{"compound": "pristine Co(0001)", "system": "surface Co atom (bonded to 9 Co, and to N of the adsorbate; 0.2 Å above the adsorbate-free surface's top heavy atom; one of 2 alike) beside intact adsorbed benzotriazole, adsorbed at an areal density of 1.19/nm²", "method": "PBEsol ΔSCF on r2SCAN+rVV10 geometries", "remark": "its lab check passed, but had no case like this; its calibration, in a metal, may not carry over; about the mean of a spin-split line", "core-level Co 2p3/2 binding energy (from the Fermi level, calibrated to one measured line) [eV]": 778.20}